DFT results

| compound | system | method | remark | result |
|---|---|---|---|---|
| thermal ALD of Ru on Ru(0001) from Ru(tmm)(CO)3, then NH3, then H2 | doses: 10 Pa for 2 s then 100 Pa for 10 s then 100 Pa for 10 s, with 5 s purges, tmm: trimethylenemethane | a mean-field microkinetic model on rev-vdW-DF2 (worse than guessing on published processes) | this model missed its lab check; the model has no sink for the precursor's carbon, so any that stays limits growth; by-products leave only because the model's crowding weakens their binding; self-limited growth, with solid C favoured | net growth per cycle of ruthenium at a deposition temperature of 200 °C 0.83 atoms/nm²; net growth per cycle of ruthenium at a deposition temperature of 300 °C 1.6 atoms/nm² |
| thermal ALD of RuSi on Ru/Si-terminated CsCl-type RuSi(110) from Ru(acac)3, then SiH2I2 | doses: 10 Pa for 2 s then 100 Pa for 10 s, with 5 s purges, acac: acetylacetonate | a mean-field microkinetic model on rev-vdW-DF2 (worse than guessing on published processes) | this model missed its lab check; the model has no sink for the precursor's carbon, so any that stays limits growth; saturation is unsure, as dense layers rebuild the surface; no growth of RuSi, with solid SiO2 favoured; that may be false, as this functional puts deposition too far uphill; not yet steady | net growth per cycle of ruthenium at a deposition temperature of 300 °C 0.00 atoms/nm²; net growth per cycle of silicon at a deposition temperature of 300 °C 0.0055 atoms/nm² |